SnCaBa2Te4 (P2/m)
functional: DFT-r2SCAN
hole effective mass (harmonic mean over directions): 0.637 m_e

Ga4Ag6Ca (P-6m2)
functional: PET-MAD-S 1.6 (machine-learned potential)
ΔHf: -0.1 eV per atom

FeV3Hf2 (R-3m), neutral Hf-on-Fe antisite defect, relative to the pure elements, supercell of 24 atoms
functional: DFT (LDA)
remark: doubtful: it includes the strain energy of another functional's geometry
energy of formation: 1.6 eV

SrCuAs (P-6m2), (11-20) surface, 8.3 Å film
functional: DFT-r2SCAN
nearest-neighbor distance averaged over all atoms: 2.564 Å
distance between the top and bottom atomic planes of the slab: 6.343 Å
closest atom–atom distance: 2.296 Å

Ru4VHf5 (P4/mmm), (110) surface plane, film thickness 4.5 Å
functional: PET-OMat-S (machine-learned potential)
remark: not the ground state
surface formation energy: 1.9 J/m^2

YbCd2 (P63/mmc), (10-10) surface, 15.4 Å film
functional: MACE-MPA-0 (machine-learned potential)
surface formation energy: 0.6 J/m^2

MgSc5Zn4 (P4/mmm), Zr substituting for Sc (site 3 of 3), 1 in 20
functional: DFT-r2SCAN
a: 3.333 Å
c: 17.48 Å
mean dopant-site bond length (CN = 13): 3.137 Å
relative change in volume per atom: -0.260 %

FeNi3 (R-3m), (11-20) surface plane, film thickness 4.9 Å
functional: HSE12s
theoretical bandgap energy: 0.0 eV

NiRhLaP2 (P4/nmm), (100) surface plane, film thickness 12.2 Å
functional: PET-OMat-S (machine-learned potential)
surface formation energy: 1.0 J/m^2

AuWTa (P4/nmm)
functional: DFT (LDA)
average DOS within approximately ±0.2 eV of the Fermi level: 0.733 states/eV per atom

Cs2PoI6 (Fm-3m), (111) surface plane, film thickness 13.5 Å
functional: GAM
E_vac − E_VBM: 5.7 eV

GaCuOS (P2_1/c), (001) surface plane, film thickness 14.7 Å
functional: DFT-PBEsol
surface formation energy: 0.7 J/m^2